First-principles data

| Crystal | Symmetry | System | Method | Harmonic mean of the directional hole effective masses [m_e] |
|---|---|---|---|---|
| GaAlIn2Se3Te | Pm, No. 6 | - | LDA+SOC | 0.181 |
| ZrSnPtS6 | Cm | sheet, 2 layers | rVV10 | 0.429 |